[r²SCAN+D3(BJ)] ordered W0.5Mo0.5SSe (P3m1): unit cell dimension a = 3.233 Å, unit-cell edge length c = 12.67 Å
[DFT (r2SCAN)] ReSTe (F-43m), Cd replacing Re, sublattice concentration 1/16: unit cell dimension a = 10.24 Å, mean dopant–neighbour distance over the 3 closest atoms = 2.639 Å, volume change per atom = 2.960 %
[DFT-PBEsol] Cd2YAg (Imm2): electronic density of states near the Fermi level (within about 0.4 eV) = 0.421 states/eV per atom, shear modulus (VRH average) = 26.18 GPa, polycrystalline Young's modulus (Hill) = 70.71 GPa, isotropic Poisson ratio (VRH) = 0.351, aggregate compressional wave velocity VP = 3.686 km s⁻¹, polycrystalline shear wave velocity = 1.768 km s⁻¹
[DFT-PBEsol] CaPd2Sn (Pmmn), neutral Pd vacancy, 32-atom cell: electronic density of states near the Fermi level (within about 0.4 eV) = 0.436 states/eV per atom
[PET-OMat-S (machine-learned potential)] ordered Sn0.25Ge0.75 (P2/m), (100)-oriented surface, film thickness: 20.5 Å, termination: H (remark: doubtful: a label or description may not fit the structure that was computed): excess energy per unit surface area vs. the bulk and free H2 molecules = 0.222 J/m^2
[DFT-PBEsol] Co4NiCu2 (R3m), (11-20) surface, 6.1 Å film: electronic density of states near the Fermi level (within about 0.2 eV) = 1.051 states/eV per atom, degree of spin polarisation around EF = -68.67 %, largest local spin magnetic moment μ_spin = 1.903 Bohr magnetons
[r²SCAN+rVV10] WMoPbK2O8 (R3m) (remark: doubtful: it includes the strain energy of another functional's geometry): energy of mixing ΔE_mix (reference states: K2PbMo2O8 and K2PbW2O8, both in space group R-3m) = 0.113 meV/atom
[hybrid DFT (HSE06)] FeZr5Sb3 (P63/mcm), Pb replacing Sb, sublattice concentration 1/12 (remark: doubtful: the cell may not be fully relaxed): cell spin magnetic moment = 5.987 Bohr magnetons, largest local spin magnetic moment μ_spin = 2.444 Bohr magnetons
[DFT (r2SCAN)] Zn7Rh (Fm-3m), neutral missing Zn atom (next to 2 Rh and 10 Zn), 32-atom supercell: electronic density of states near the Fermi level (within about 0.4 eV) = 0.346 states/eV per atom
[DFT-PBEsol] Sn3Ge8Si (Pmm2), neutral missing Sn atom (next to 4 Ge), 24-atom supercell: electronic density of states near the Fermi level (within about 0.4 eV) = 0.277 states/eV per atom
[PET-MAD-S 1.6 (machine-learned potential)] Sc2Cu2Sn (P4/mbm): shear modulus (VRH average) = 36.58 GPa, polycrystalline Young's modulus (Hill) = 95.41 GPa, single-crystal elastic constant C11 = 145.2 GPa, single-crystal elastic constant C12 = 40.82 GPa, single-crystal elastic constant C13 = 72.57 GPa, single-crystal elastic constant C33 = 83.35 GPa
[DFT (r2SCAN)] Y4C5 (Pbam), Zr replacing Y (5-fold site), sublattice concentration 1/16: unit cell dimension a = 6.566 Å, lattice parameter b = 11.84 Å, unit-cell edge length c = 3.666 Å, volume change per atom = -1.614 %
[DFT-PBEsol] Mg4La2PtAg (Amm2), neutral Ag vacancy, 32-atom cell, from the pure elements: formation energy E_f = 1.14 eV
[DFT (r2SCAN)] Hf2CSb (R-3m), (11-20)-oriented surface, 5.1 Å thick layer: electronic density of states near the Fermi level (within about 0.2 eV) = 0.605 states/eV per atom
[DFT (r2SCAN)] InGa6P7 (R3m), Pb substituting for Ga (site 1 of 6), 1 in 18 (remark: doubtful): cell spin magnetic moment = 0.333 Bohr magnetons, largest local spin magnetic moment μ_spin = 0.045 Bohr magnetons
[DFT (r2SCAN)] ordered InSe0.5S0.5 (Pmn21), (110)-oriented surface, 7.6 Å thick layer: E_vac − E_VBM = 5.80 eV